DFT results

We ran r²SCAN+rVV10 on the band of the bend of SiH bonded to three Si (4 modes per cell) at the reacting site after the step H* + H* → H2(g) (with one atom from each of two neighbouring top atoms that aren't dimerised (SiH-H and SiH-H); each site atom also has an outer H) on H-covered Si(001)-2×1 (2.4 nm² cell) (remark: not checked against measurements; this method's intensities are noisy on Si and Ge, and weak ones by twofold or more; the product may have lower forms) and found that its IR intensity per cell from the dynamic dipole normal to the surface is 0.7 km/mol.
We ran r²SCAN+rVV10 on the band of the bend of OH bonded to Si (mixed with the rock of CH3 bonded to N; 2 modes per cell) at the reacting site after the step O-H* + O-Hf(C5H5)(NMe2)2* → (O)2Hf(C5H5)(NMe2)* + HNMe2 (earlier: HfCp(NMe2)3 binds at O-H and loses NMe2 as HNMe2) on amorphous SiO2 surface with 4.1 OH groups per nm² (cell area 1.5 nm²) (remark: not checked against measurements; one small patch, and a learned potential made the glass; the product may have lower forms) and found that its IR intensity per cell from the dynamic dipole normal to the surface is 64 km/mol.